an isolated Mo atom on 2×1-reconstructed Si(100) with each dimer atom capped by one Cl was studied in r²SCAN+rVV10, where its shortest distance to an Si atom at the transition state of the lowest-barrier hop equals 2.45 Å, its adatom z coordinate at the saddle point of the easiest hop, with the clean surface's topmost atom at z = 0 equals -1.92 Å and its abs(m$_s$) of the adatom from Hirshfeld partitioning, saddle point of the lowest-barrier hop equals 2.98 Bohr magnetons. Within r²SCAN+rVV10, one Cl adatom on a bare (010)-oriented NiSi surface (Pnma cell with its shortest axis along b) (remark: probably depends on the cell's size; the thin slab distorts; the surface is metastable, as it has a lower form) is found to have a distance to the closest Si atom at the energetically most favorable site of 2.09 Å, a height above the topmost atom of the clean surface at the most stable adsorption site of 2.05 Å, a Bader partial charge at the energetically preferred site of -0.78 e and an absolute value of the Hirshfeld-projected spin moment on the adatom, most stable site of 0.00 Bohr magnetons.